Calculated properties

crystal; space group; case; method; remark; result; experimental value
Mo; Im-3m, cubic; Cr_Mo defect, sublattice concentration 1/32; GGA-PBE; -; substitution energy E_sub 0.33 eV; -
zinc blende CuCl; -; (110) face, thickness t = 5.6 Å; r²SCAN+D3(BJ); -; calculated minimum direct band gap 1.990 eV; bulk CuCl (F-43m): band gap 3.4 eV
fcc Ir; -; (001) face, thickness t = 21.1 Å; vdW-DF-C09; -; vacuum work function 5.24 eV; work function 5.67 eV (fcc, single crystal, (001) face)
Ti2TaNbRu4; R-3m; -; r²SCAN+rVV10; -; density of states within about 0.4 eV of the Fermi energy 1.064 states/eV per atom; -
WMoS2Te2; Cm, monoclinic; -; PET-OMAD-S+D3(BJ) (machine-learned potential); -; bulk modulus K 89 GPa; -
Hg2ZnTe3; Imm2; (100) surface, 9.1 Å film; revPBE+D3(BJ); -; ionisation energy 5.01 eV; -
Ge7C; P-43m, cubic; -; GGA-PBE; -; "theoretical density 5.237 g/cm^3; average distance from each atom to its closest neighbor 2.259 Å; lattice parameter along the a axis 5.485 Å; average bond length from Ge to its 4 closest atoms 2.419 Å; average bond length from C to its 4 closest atoms 2.134 Å"; -
Y3Sc2InN6; Cm, monoclinic; -; MACE-MPA-0 (machine-learned potential); -; mean atomic volume 13.4 Å3/atom; -
CdZnTe2; P3m1, trigonal; -; GGA-PBE; -; "lattice parameter along the a axis 4.496 Å; length of lattice vector c 7.434 Å; theoretical density 5.524 g/cm^3; average distance from each atom to its closest neighbor 2.722 Å; minimum atomic pair distance r_min 2.676 Å"; -
CsCl-type YCu; -; (110) face, thickness t = 14.5 Å; PW91; -; calculated band-gap energy 0.00 eV; bulk YCu (B2 (CsCl type), Pm-3m): band gap 0 eV (a metal, no gap)
HfN; P63/mmc, hexagonal; (10-10) face, thickness t = 8.1 Å; vdW-DF-C09; -; density of states within about 0.2 eV of the Fermi energy 0.337 states/eV per atom; -
Pb3SiC2; -; B_C defect (4-fold site) in a sheet, sublattice concentration 1/8; DFT-LDA; -; density of states within about 0.4 eV of the Fermi energy 0.289 states/eV per atom; -
AlGa5As2Sb4; C222; -; DFT-LDA; -; "excess enthalpy over a mechanical mixture of I-4m2 Ga3AsSb2 and I-4m2 Al3AsSb2 10.38 meV/atom; harmonic mean of the directional hole effective masses 0.057 m₀"; -
InSb3Te6; R3m, rhombohedral; As_Te defect (site 2 of 6), sublattice concentration 1/24; r²SCAN+D3(BJ); doubtful; density of states within about 0.4 eV of the Fermi energy 0.146 states/eV per atom; -
HCdOCl; P63mc, hexagonal; (11-20) face, thickness t = 5.5 Å; DFT-LDA; -; ionisation energy 7.52 eV; -
Au3CuSn4; P-3m1, trigonal; -; MACE-MPA-0 (machine-learned potential); -; ΔE_f -0.15 eV/atom; -